Calculated properties

Q: What does vdW-DF-C09 give for trigonal Ba3NiGe2O8 in #164?
A: The largest on-site spin moment is 1.573 Bohr magnetons.